DFT results

We ran LAK on TiNb2HfSi4 (#160) and found that its density of states within about 0.4 eV of the Fermi energy is 0.489 states/eV per atom.
When Sn6CuAuAg4 (#148) is calculated with LAK, the density of states within about 0.4 eV of the Fermi energy is 0.350 states/eV per atom.
We ran LDA on HfTiGe2Si2 (F222) and found that its density of states within about 0.4 eV of the Fermi energy is 0.357 states/eV per atom.
We ran PBEsol on a substitutional carbon impurity at the nitrogen site (next to 2 Hf and 4 Ti) in ordered Hf0.5Ti0.5N (#123) (12.5% C doping) and found that its density of states within about 0.4 eV of the Fermi energy is 0.353 states/eV per atom.
We ran PBE on CoMoSi (#62) and found that its density of states within about 0.4 eV of the Fermi energy is 0.834 states/eV per atom, its arithmetic mean of the Voigt and Reuss shear moduli is 114.4 GPa and its Young's modulus (Voigt–Reuss–Hill average) is 296.6 GPa.
We ran PBEsol on Mn substituting for Fe in FeCo5 (P-6m2) (25% Mn) (remark: doubtful) and found that its density of states within about 0.4 eV of the Fermi energy is 1.182 states/eV per atom, its spin polarization ratio near the Fermi energy is -19.06 %, its total spin magnetic moment of the cell is 32.55 μB and its max. atomic spin moment m_s is 2.181 μB.
When neutral silver on the sulfur site in InAgSTe (#160) (supercell of 28 atoms) is calculated with PBEsol, the density of states within about 0.4 eV of the Fermi energy is 0.377 states/eV per atom.
We ran PBE on a substitutional tin impurity at the indium site in GaIn2Te3 (#164) (12.5% Sn doping) and found that its density of states within about 0.4 eV of the Fermi energy is 0.452 states/eV per atom.
We ran LDA on Sn substituting for Al in Mo2CuNiAl8 (P4/mmm) (1 in 16) and found that its density of states within about 0.4 eV of the Fermi energy is 0.195 states/eV per atom.
When a neutral Ge-on-Si antisite in SiGe7 (Cm) (32-atom cell) is calculated with PBE, the density of states within about 0.4 eV of the Fermi energy is 0.060 states/eV per atom.
We ran PBE on a substitutional arsenic impurity at the carbon site (next to 1 Si and 3 Ta) in TaSiC2 (#156) (6.25% As doping) and found that its density of states within about 0.4 eV of the Fermi energy is 0.278 states/eV per atom.
We ran PBEsol on a substitutional lanthanum impurity at the thorium site in Tc2ThSi2 (#139) (+1.6% biaxial strain in the (001) plane (indexed on the ordered cell), 1 in 5) and found that its density of states within about 0.4 eV of the Fermi energy is 0.865 states/eV per atom.
We ran PBEsol on neutral iron on the tantalum site in Fe2Ta (#227) (supercell of 24 atoms) and found that its density of states within about 0.4 eV of the Fermi energy is 1.239 states/eV per atom, its spin polarization ratio near the Fermi energy is -13.38 % and its max. atomic spin moment m_s is 2.359 μB.
When N substituting for O in BaTi2As2O (P4/mmm) (1 in 4) is calculated with BLYP, the density of states within about 0.4 eV of the Fermi energy is 0.588 states/eV per atom.
We ran PBE on a substitutional phosphorus impurity at the selenium site in ZrHfCSe (#160) (25% P doping, -2.4% biaxial strain in the (0001) plane) and found that its density of states within about 0.4 eV of the Fermi energy is 0.268 states/eV per atom.
When tetragonal HfH2 is calculated with r2SCAN+rVV10, the density of states within about 0.4 eV of the Fermi energy is 0.183 states/eV per atom.
When a neutral carbon vacancy defect in WNbCN (#25) (supercell of 32 atoms) is calculated with PBEsol, the density of states within about 0.4 eV of the Fermi energy is 0.226 states/eV per atom.
When Ru5Nb2Ti3 (#10) is calculated with r2SCAN, the density of states within about 0.4 eV of the Fermi energy is 0.731 states/eV per atom.
We ran TPSS on a substitutional fluorine impurity at the oxygen site (next to 3 Ru) in Ru3WO8 (#148) (12.5% F doping) and found that its density of states within about 0.4 eV of the Fermi energy is 0.535 states/eV per atom.
We ran r2SCAN+SOC on a substitutional niobium impurity at the tungsten site (site 2 of 2) in WN (#194) (1 in every 16 substituted) and found that its density of states within about 0.4 eV of the Fermi energy is 0.308 states/eV per atom.
We ran PBE on Zr5SiSb3 (#193) and found that its density of states within about 0.4 eV of the Fermi energy is 0.440 states/eV per atom.
We ran PBE on TiSc3N4 (#221) and found that its density of states within about 0.4 eV of the Fermi energy is 0.174 states/eV per atom.
We ran vdW-DF-cx on neutral niobium on the tantalum site in ordered Ta0.5Nb0.5N (#187) (supercell of 36 atoms) and found that its density of states within about 0.4 eV of the Fermi energy is 0.092 states/eV per atom.
We ran PBEsol on a substitutional tellurium impurity at the chlorine site in a sheet of Fe2AsCl (11.1% Te doping) and found that its density of states within about 0.4 eV of the Fermi energy is 0.589 states/eV per atom, its spin polarization ratio near the Fermi energy is 13.24 %, its total spin magnetic moment of the cell is 40.21 μB and its max. atomic spin moment m_s is 2.329 μB.
When CoSO (#156) is calculated with PBEsol (remark: doubtful), the density of states within about 0.4 eV of the Fermi energy is 0.897 states/eV per atom.
We ran PBE+D3(BJ) on neutral selenium on the tellurium site (next to 3 Sb) in ScSbSe2Te (#160) (supercell of 30 atoms) and found that its density of states within about 0.4 eV of the Fermi energy is 0.180 states/eV per atom.
When RuWO4 (#113) is calculated with LDA, the density of states within about 0.4 eV of the Fermi energy is 0.284 states/eV per atom.
We ran PBE on the (100) surface of CoCuGe2 (Pmn21) (3.5 Å film) and found that its density of states within about 0.4 eV of the Fermi energy is 0.882 states/eV per atom.
When a substitutional antimony impurity at the silicon site (site 3 of 4) in PdPt3Si4 (#6) (1 in every 16 substituted) is calculated with PBEsol, the density of states within about 0.4 eV of the Fermi energy is 0.275 states/eV per atom.
We ran GFN1-xTB (tight binding) on Si-II and found that its density of states within about 0.4 eV of the Fermi energy is 0.528 states/eV per atom.
When a substitutional arsenic impurity at the oxygen site (next to 2 Ti) in Ti2TaBa3O9 (#164) (1 in every 18 substituted) is calculated with PBE, the density of states within about 0.4 eV of the Fermi energy is 0.166 states/eV per atom.
When Ni3RuPt2 (C2/m) is calculated with r2SCAN, the density of states within about 0.4 eV of the Fermi energy is 0.954 states/eV per atom, the spin polarization ratio near the Fermi energy is -43.01 % and the max. atomic spin moment m_s is 1.159 μB.